compound & system & theory & remark & result \\
\hline
O vacancy with added S near the interface of amorphous SiO$_2$ on monolayer MoS$_2$ & depth in a-SiO$_2$ = 1.8 Å, relative to interface 1 & r2SCAN+rVV10 & one site in one model; not checked against measurements & passivation reaction energy (negative if exothermic) exchanging atoms with orthorhombic S8 (Fermi level at mid-gap of monolayer MoS2) -2.65 eV; passivation reaction energy (negative if exothermic) from H2S, releasing H2 (Fermi level at mid-gap of monolayer MoS2) -2.47 eV \\
oxygen vacancy with incorporated sulfur near the interface between amorphous HfO$_2$ and the amorphous InGa$_3$Zn$_2$O$_8$ beneath it & depth in a-InGa$_3$Zn$_2$O$_8$ = 0.7 Å, relative to interface 1 & HISS & one site in one model; a nearby site is lower; a lower state of another sort isn't counted; a lower structure may be missing; includes a wider rearrangement of the stack; an unsure charge correction; not checked against measurements & reaction energy for defect passivation referenced to orthorhombic S$_8$ (negative for exothermic), Fermi level at gap centre of amorphous InGa$_3$Zn$_2$O$_8$ -5.00 eV; energy of the passivation reaction with H$_2$S that releases H$_2$ (negative = exothermic), E$_F$ at midgap of amorphous InGa$_3$Zn$_2$O$_8$ -4.50 eV \\